DFT results

At the r2SCAN level, Ba5ZnIn2 (Pbam) shows a net magnetic moment μ of 0.00 μB per atom.

According to r2SCAN, ordered Ba0.625Sr0.25Ca0.125 (Pmc2_1) has a net magnetic moment μ of 0.00 μB per atom.